At the B3LYP-D4/C-PCM with no outer waters level, [Hf(C<sub>2</sub>H<sub>3</sub>O<sub>2</sub>)(OH)<sub>5</sub>]2- in aqueous media (distorted pentagonal bipyramidal, singlet, ligand bound by 2 carboxyl O; ligand, in any protonation state: acetate) shows a shortest Hf–O(carboxyl) bond length of 2.414 Å, a max r(Hf–O) for bound carboxyl O of 2.425 Å, a shortest Hf–O(hydroxo) bond distance of 2.102 Å and a maximum Hf–O bond length to a hydroxide ligand of 2.125 Å.